First-principles data

Ru2CrSb (Fm-3m)
functional: r²SCAN
Ru 4d contribution to N(EF) in states per eV per Ru atom: 0.81
Cr 3d contribution to N(EF) in states per eV per Cr atom: 1.25
Sb 5s contribution to N(EF) in states per eV per Sb atom: 0.007
Sb 5p contribution to N(EF) in states per eV per Sb atom: 0.098